Computed values

With DFT (r2SCAN), we obtain for one impact of a neutral 25 eV Xe atom on Si(100)-2×1 fully covered by H-Si-Si-H dimers (incident along the normal, on a line that passes 1.92 Å from Si 1.2 Å below the top and 0.14 Å from Si 2.5 Å below the top, slab at 0 K) (remark: not checked against measurements; not converged with the k-mesh; one trajectory, not a mean) a lasting energy change (of the relaxed slab holding the Xe and whatever left it, at rest, over the untouched slab and the free projectile) of 12.43 eV.

With PBEsol on r2SCAN geometries, we obtain for one impact of a neutral 25 eV Ar atom on α-quartz SiO2(0001) with 9.7 geminal silanols per nm² plus 2.8 HCl per nm² (incident along the normal, aimed at a point 0.1 Å from the highest Si atom, on a line that passes 1.83 Å from H 1.2 Å above the top and 1.46 Å from H 0.7 Å above the top, slab at 0 K) (remark: not checked against measurements; a longer run might end differently; one trajectory, not a mean) a lasting energy change (of the relaxed slab and whatever left it, at rest, over the untouched slab and the free projectile) of 3.60 eV.

With PBEsol on r2SCAN geometries, we obtain for one impact of a neutral 50 eV Ar atom on hydroxylated monoclinic HfO2 (-111) with terminal and bridging OH densities of 2.3 and 2.3 nm⁻², after substitution of F for OH at 4.6 nm⁻² (incident along the normal, aimed at a point 0.1 Å from the highest Hf atom, on a line that passes 1.88 Å from F 0.6 Å above the top and 0.10 Å from Hf 0.4 Å below the top, slab at 0 K) (remark: not checked against measurements; the pseudopotentials make the closest collision's repulsion too high; one trajectory, not a mean; too near zero to tell its sign) a lasting energy change (of the relaxed slab and whatever left it, at rest, over the untouched slab and the free projectile) of 0.00 eV.